Computed values

CNb3Zn [#63] / DFT-r2SCAN / ε_2 at 3 eV excluding the intraband (Drude) term: 15 / ε_2 at 5 eV excluding the intraband (Drude) term: 9.5
BaGe2SrZn2 [#164] / DFT-r2SCAN / closest Zn–Ge contact distance: 2.53 Å / closest Sr–Zn contact distance: 3.36 Å / closest Ba–Ge contact distance: 3.52 Å
CuGaY4Zn2 [#166] / DFT-r2SCAN / mean net atomic charge of Y from Bader analysis: 1.50 e / mean net atomic charge of Cu from Bader analysis: -1.61 e / mean net atomic charge of Zn from Bader analysis: -1.37 e / mean net atomic charge of Ga from Bader analysis: -1.67 e
CaCl6Th [#148] / r²SCAN+rVV10 / calcium electric field gradient (V_zz): -0.116 ×10²¹ V/m² / EFG asymmetry (Ca): 0.00 / Ca quadrupolar coupling magnitude: 0.115 MHz / highest-frequency Ca NQR line: 0.025 MHz / thorium electric field gradient (V_zz): -3.09 ×10²¹ V/m² / EFG asymmetry (Th): 0.00
AsCs2I6Li [#225] / r²SCAN shifted to the HSE06 gap + spin-orbit coupling / direct optical absorption coefficient α at λ = 589 nm: 0.00 per μm / ideal PCE at 0.5 μm absorber thickness (direct transitions only): 15.0 %
Au10Cu2La [#69] / DFT-r2SCAN / mean net atomic charge of La from Bader analysis: 1.81 e / mean net atomic charge of Cu from Bader analysis: 0.33 e / mean net atomic charge of Au from Bader analysis: -0.25 e
Cd6FeO8 [I4/mmm] / r²SCAN+U / theoretical direct gap E_g^dir: 0.55 eV
ordered LaSb0.25P0.75 [#47] / r²SCAN+rVV10 / ε_2 at 0.5 eV excluding the intraband (Drude) term: 10 / ε_2 at 0.75 eV excluding the intraband (Drude) term: 12 / ε_2 at 1 eV excluding the intraband (Drude) term: 9.7 / ε_2 at 1.25 eV excluding the intraband (Drude) term: 8.9 / ε_2 at 1.5 eV excluding the intraband (Drude) term: 8.9 / ε_2 at 2 eV excluding the intraband (Drude) term: 8.0
Cu2NiPd [#59] / DFT-r2SCAN / mean net atomic charge of Ni from Bader analysis: 0.13 e / mean net atomic charge of Pd from Bader analysis: -0.38 e / mean net atomic charge of Cu from Bader analysis: 0.13 e
BiMnNbO5 [P-1] / r²SCAN+U / closest Nb–O contact distance: 1.81 Å / closest Bi–O contact distance: 2.10 Å / closest Mn–O contact distance: 2.11 Å
BaSrPd [Imma] / DFT-r2SCAN / barium electric field gradient (V_zz): -6.08 ×10²¹ V/m² / EFG asymmetry (Ba): 0.56 / Ba quadrupolar coupling magnitude: 34.7 MHz / highest-frequency Ba NQR line: 18.2 MHz / strontium electric field gradient (V_zz): 5.83 ×10²¹ V/m² / EFG asymmetry (Sr): 0.83
Ba2CoGa6Ir [#166] / DFT-r2SCAN / average Bader volume of Ba: 26.6 Å³ / average Bader volume of Co: 16.1 Å³ / average Bader volume of Ir: 25.2 Å³ / average Bader volume of Ga: 19.9 Å³
F4FrMo [#127] / r²SCAN+U / m*_DOS (electrons): 2.3 mₑ / N_c at 300 K: 8.9e+19 cm^-3 / energy distance to the next-lowest conduction band with the same spin orientation: 0.48 eV / valence-band hole effective mass: 35 mₑ / valence-band density-of-states effective mass: 31 mₑ / hole effective density of states (Nv) at 300 K: 4.3e+21 cm^-3
Al2Ba2Mg [#12] / DFT-r2SCAN / ε_2 at 0.5 eV excluding the intraband (Drude) term: 41 / ε_2 at 0.75 eV excluding the intraband (Drude) term: 30 / ε_2 at 1 eV excluding the intraband (Drude) term: 27 / ε_2 at 1.25 eV excluding the intraband (Drude) term: 19 / ε_2 at 1.5 eV excluding the intraband (Drude) term: 18 / ε_2 at 2 eV excluding the intraband (Drude) term: 17
Ag2PoBr8 [C2/m] / r²SCAN+rVV10 / average volume per atom: 33.4 Å^3/atom
AlBa2In3Zn4 [#115] / DFT-r2SCAN / elastic shear modulus: 24.6 GPa / Young's modulus (Y): 63.1 GPa / Poisson's coefficient ν: 0.28 / ρ_calc: 6.09 g/cc / B: 47.6 GPa / universal elastic anisotropy index: 0.20